Q: What does HISS give for orthorhombic ZrSc2Pt3Pd3In3 (Imm2, orthorhombic)?
A: The DOS within ~0.4 eV of EF is 0.378 states/eV per atom.

Task: estimate the r²SCAN+SOC result for monoclinic LaHf2Hg3In6 (C2/m, monoclinic).
Answer: DOS within ~0.4 eV of EF 0.390 states/eV per atom

Task: estimate the HSE03 result for Ni6In5Sn (R32).
Answer: DOS within ~0.4 eV of EF 0.376 states/eV per atom

Task: estimate the SCAN+rVV10 result for Zr3S2Se2Te2 (C2/m).
Answer: DOS within ~0.4 eV of EF 0.180 states/eV per atom

Q: What does HSE give for cubic NiPt3Si8 (Pm-3m, cubic)?
A: The DOS within ~0.4 eV of EF is 0.238 states/eV per atom.

Q: What does GGA-PBEsol give for tetragonal Nb3V3Al2 (I4mm, tetragonal)?
A: The DOS within ~0.4 eV of EF is 0.805 states/eV per atom, the Hill shear modulus is 50.31 GPa, the Young's modulus E in the Hill approximation is 136.8 GPa, the ω_max(Γ) of the simulation cell is 343.0 1/cm, the enthalpy of mixing ΔH_mix from the P4/mmm end members V3Al and Nb3Al is 54.82 meV/atom and the isotropic Poisson ratio (VRH) is 0.360.

Q: What does HSE give for orthorhombic Zr2TaRu6In3 (Cmmm, orthorhombic)?
A: The DOS within ~0.4 eV of EF is 0.306 states/eV per atom, the Hill shear modulus is 104.7 GPa, the Young's modulus E in the Hill approximation is 268.2 GPa, the ω_max(Γ) of the simulation cell is 245.2 1/cm, the isotropic Poisson ratio (VRH) is 0.281 and the longitudinal sound velocity vl (polycrystalline) is 5.565 km s⁻¹.

Q: What does r²SCAN give for TaSn3Se8 (P2/m)?
A: The DOS within ~0.4 eV of EF is 0.193 states/eV per atom.

Q: What does mBEEF give for trigonal In3N2P (P3m1, trigonal) (uniaxial [11-20] strain of +3%, laterally clamped)?
A: The DOS within ~0.4 eV of EF is 0.063 states/eV per atom.

Q: What does r²SCAN give for orthorhombic Mg4Sc4ZnCu (Cmmm, orthorhombic)?
A: The DOS within ~0.4 eV of EF is 0.827 states/eV per atom and the ω_max(Γ) of the simulation cell is 267.6 1/cm.

Q: What does HSE12s+SOC give for tetragonal La4Pb3GeO4 (I4mm, tetragonal) (using the La4SnPb3O4 cell parameters) (remark: doubtful)?
A: The DOS within ~0.4 eV of EF is 0.231 states/eV per atom.

Task: estimate the AM05 result for CuS (P63mc) (+1.2% biaxial strain in the (0001) plane).
Answer: DOS within ~0.4 eV of EF 0.802 states/eV per atom

Task: estimate the GGA-PBEsol result for ZrNi6P4 (P-6m2).
Answer: DOS within ~0.4 eV of EF 0.577 states/eV per atom, Hill shear modulus 68.78 GPa, Young's modulus E in the Hill approximation 185.8 GPa, elastic stiffness c11 298.6 GPa, elastic stiffness c12 160.2 GPa and elastic stiffness c13 158.6 GPa

Task: estimate the HSE12s result for triclinic HfNb3AuIn (P1, triclinic).
Answer: DOS within ~0.4 eV of EF 0.631 states/eV per atom

Task: estimate the HISS result for monoclinic Ta2GaB (Cm, monoclinic).
Answer: DOS within ~0.4 eV of EF 0.242 states/eV per atom

Q: What does AM05 give for monoclinic CaLaAl2Si2 (C2/m, monoclinic)?
A: The DOS within ~0.4 eV of EF is 0.449 states/eV per atom.